Simulation summary

r2SCAN gives RuCoNb (110) (space group I4mm) a surface energy per unit area of 2.40 J/m2.

r²SCAN+rVV10 predicts that SnHg2S2Br2 (space group P21/c) has a total magnetic moment per atom of 0.00 μ_B/atom.

optB88-vdW gives 2H-tantalum diselenide (space group P63/mmc) a barrier height for layer gliding of 2.07 meV/Å² and a barrier height for layer gliding (at the higher-barrier gap where there are two) of 2.07 meV/Å².

r2SCAN predicts that SnNb2 (103) (space group I4/mmm) has a WF of 4.23 eV.

r²SCAN+rVV10 gives Sc2YO4 (111) (space group Cmmm) a surface energy per unit area of 0.41 J/m2.

r²SCAN+rVV10 gives Sn2InI5 (space group I4/mcm) a calculated band-gap energy of 1.45 eV.

r²SCAN+rVV10 gives AgCd2GaSe2S2 (space group Fmm2) a total magnetic moment per atom of 0.00 μ_B/atom.

HSE06 gives ordered GeTe0.25Se0.75 (space group Pmn21) a calculated minimum direct band gap of 0.94 eV and a calculated E_gap with SO coupling of 0.82 eV.

r2SCAN gives palladium(II) selenide (100) (space group P42/m) a WF of 5.31 eV.

DD-RSH-CAM with spin-orbit coupling predicts that Zn2AgBO4 (space group Pmn21) has a calculated Eg^dir − Eg (DD-RSH-CAM) of 0.66 eV.

r²SCAN+rVV10 predicts that cubic lutetia (111) has a semilocal EA of 2.08 eV and a semilocal ionisation potential IP = E_vac − EV of 6.11 eV. Experimentally, Lu2O3 (Ia-3) has an electron affinity of 2 eV.

PBE0 gives Ca2Ge7O16 (space group P-4b2) an enthalpy of formation of -2.01 eV/atom.

r2SCAN predicts that Au2MgF8 (space group P21/c) has an elongation of the crystal's equilibrium form of 1, a degree of flatness of the equilibrium particle shape of 1.53, a Wulff area fraction of the main facet family of 34 %, a mean surface energy of the equilibrium morphology of 0.35 J/m2, an E_f of a 5 nm nanoparticle of -1.877 eV/atom and a sphericity of the Wulff shape of 0.90.

r²SCANh predicts that ZrCuSiAs-type MnLaAsO has a total magnetic moment per atom of 0.00 μ_B/atom.

r2SCAN gives ordered CdSe0.875S0.125 (space group F-43m) a calculated band-gap energy of 1.07 eV.

r2SCAN predicts that AlNbTi2B8 (space group P6/mmm) has an enthalpy of formation of -0.74 eV/atom.

r2SCAN predicts that Nb3Hf (space group Immm) has a ρ of 10.01 g/cm³, an energy above the lowest-energy combination of other phases of 45 meV per atom, a cohesive energy Ec of 6.37 eV/atom and a total DOS at the Fermi energy of 1.42 per eV per atom.

PBEsol gives AlPtMgLi (space group F-43m) a bulk modulus B0 of 102 GPa.

r²SCAN+rVV10 gives ordered Bi2Se0.5S2.5 (space group P21/m) (remark: no self-trapped carrier was found) a hole self-trapping energy of 0.00 eV.

r²SCAN+rVV10 predicts that Pb16O15Se (space group Cm) has an average volume per atom of 20.2 Å³/atom.

HSE06 gives Sc3AuN (space group Imma) a calculated band-gap energy of 0.00 eV.

PBEsol gives Sc6Se2S3 (space group C2/m) a shear modulus of elasticity of 43 GPa and a Young's modulus (Y) of 112 GPa.

r²SCAN+rVV10 predicts that SnPt2Te3 (space group P-3m1) has an average volume per atom of 24.6 Å³/atom.

r²SCAN with spin-orbit coupling, by independent particles and with the shift to HSE06's gap, at long wavelengths gives ZrMgN2 (space group I41/amd) (gap: HSE06, wavelength: 589, thickness: 500) a static refractive index (independent-particle approximation with spin-orbit coupling) of 2.72 and a static birefringence Δn (IPA, with SOC) of 0.045.